Computed values

We ran HISS on a complex of a nitrogen substitutional on oxygen and the oxygen vacancy in beta-gallium(III) oxide (4-fold Ga-coordinated O site (mean distance 2.01 Å) and 3-fold Ga-coordinated O site (mean distance 1.87 Å), total magnetic moment 0 μB for q = +3 and 1 μB for q = +2) (remark: the pair isn't bound at some charges; this method missed its lab check) and found that its (+3/+2) level relative to the valence band maximum is 1.50 eV and its (+3/+2) level's depth below the conduction band minimum is 3.89 eV. When a complex of an aluminum substitutional on silicon and a lanthanum substitutional on hafnium in zircon-type hafnium orthosilicate (charge -1, spin 1/2, about C1 symmetry, nucleus: Si with 4 O at 1.62 to 1.64 Å, 2.95 Å from the atom with the most spin) is calculated with DD-PBE0 on HSE06 geometries, the net spin within the atom's Voronoi cell is -0.002 electrons. When the reaction Al(CH3CH(CH2)CH3)(iPr-amd)* → Al(CH3CH(CH2)CH3)* + iPr-amd* on Al/Cu-terminated θ-CuAl2(101) (iPr-amd: N,N'-diisopropylacetamidinate) is calculated with rev-vdW-DF2 (remark: the barrier may be too low, as DFT didn't follow the whole path), the length of the breaking Al-N bond in the transition state is 2.90 Å, the modulus of the imaginary harmonic frequency of the transition structure on a rigid slab is 51 cm^-1, the q$_{Bader}$(ads) at the TS is -0.31 e and the ΔZPE‡ (forward) is -0.02 eV. When an ordered monolayer of the thiol C11H24S (R-SH → RS* + ½ H2, R = undecyl) on bare Al(111) substrate (areal density 4.84 nm⁻², 1-molecule supercell) is calculated with optB88-vdW on rev-vdW-DF2 geometries (remark: not checked against measurements; a thicker slab binds a little more weakly), the energy of reaction per attached molecule starting from the unfunctionalised substrate and the gas (negative if downhill) is -2.42 eV.